Computed values

Crystal  Space group  Method  Result
Ce$_{3}$CuS$_{6}$  No. 36  r²SCAN  E$_{form}$ -1.9 eV per atom
Sc$_{2}$Se  No. 194  r²SCAN  scandium site moment 0.35 μ_B
In$_{2}$LaY$_{9}$  No. 123  r²SCAN  number of electrons outside the atoms per formula unit 0.28
AgF$_{6}$LiZr  No. 163  r²SCAN  energy above the convex hull 57 meV atom⁻¹; cohesive energy (E$_{coh}$) 4.90 eV per atom; crystallographic density D$_{x}$ 4.16 g/cm³